Calculated properties

crystal & system & theory & remark & energy of the activated complex relative to the reactant in the gas phase [eV] \\
\hline
CH$_{3}$CH(CH$_{3}$)OH(ads) → CH$_{3}$CH(CH$_{2}$)OH(ads) + H(ads) on Mo(110) at a PF$_{3}$ precoverage of 3.6 nm⁻² & supercell area of 1.12 nm² & r2SCAN+rVV10//rev-vdW-DF2 & the same calculation in rev-vdW-DF2 missed its lab check on clean surfaces' barriers; any barrier to entering the layer is left out & -0.92 \\